First-principles data

BaBe2N2(101) (I4/mcm), film thickness 4.7 Å by DFT (PBEsol) => electron affinity χ 1.2 eV
HfTaSSe3 (P3m1) by DFT-LDA => density of states N(E) averaged over approximately EF ± 0.4 eV 0.383 states/eV per atom